DFT results

the homogeneous gas reaction in which RuF5 and Si2H6 swap ligands to yield RuHF4 and SiH3SiH2F was studied in PBE0-D3(BJ)//ωB97X-D3(BJ) (remark: not checked against measurements), where its enthalpy change of the reaction at 298 K equals -196.3 kJ/mol.
the gas-phase reaction Se(OtBu)2 → Se(OH)(OtBu) + Me2C=CH2 was studied in CCSD(T)//PBE0-D3(BJ) (remark: not checked against measurements), where its reaction enthalpy ΔHr at T = 298 K equals 74.3 kJ/mol.